## KNaSn2Cl6 in R3, No. 146
DD-r²SCANH with spin-orbit coupling results
lowest direct band-to-band transition energy minus band gap in DD-r2SCANH: 0.04 eV